Computed values

crystal & system & functional & remark & initial-state Ga 1s binding-energy shift (relative to its element's mean in the defect-free film) [eV] & initial-state Ga 1s binding-energy shift (relative to the same atom without the defect) [eV] \\
\hline
a-InGaZnO$_{4}$ (low density, 4.75 g/cc) & Ga atom (neighbours O at 1.82, 1.84 and 1.88 Å; H at 1.73 Å; nearest metal Zn at 2.96 Å; 1.7 Å from the defect) at an O vacancy holding one H (charge +1; as H on metal; the missing O was bonded to 2 Ga and 1 Zn; nearest metals Ga at 1.7 Å, Ga at 1.9 Å, Zn at 2.3 Å, Ga at 3.6 Å and In at 3.8 Å) & r²SCAN & not checked against measurements; a learned potential made the glass; without the cell's charged background, about 0.2 eV higher per unit of positive charge; with the core hole its sign may differ & 0.78 & 1.04 \\